Calculated properties

The (11-20) surface of MgBe2Zn2S5 (R3m) (3.7 Å film) was studied in DFT (r2SCAN), where its EA equals 2.9 eV.